DFT results

With AM05, we obtain for a sheet of GaSe (gallium(II) selenide) (in-plane strain: +1.2%, biaxial) (remark: without LO-TO splitting) a top zone-centre optical mode of 299 cm⁻¹.